Calculated properties

| Compound | Symmetry | Case | Theory | Result |
|---|---|---|---|---|
| PtHfS<sub>4</sub> | P2/m | -1.5% [001] uniaxial strain | PBE+D3(BJ) | longest Pt–neighbour distance in the first coordination sphere 2.436 Å; mean transverse normal strain 0.331 % |
| Mn6RuPd | P-6m2 | -0.75% biaxial strain in the (0001) plane | PBEsol | ε<sub>zz</sub> (z normal to the (0001) plane) 0.452 % |
| LuYAl2O6 | Pmma | Pmma order with 67% unlike pairs | PBE | ΔE vs. Imm2 order 1.976 meV per atom; reciprocal of the direction-averaged inverse hole effective mass 1.060 m_0 |
| nickel monotelluride | P6<sub>3</sub>/mmc | - | PBE | volume 19.3 Å³/atom |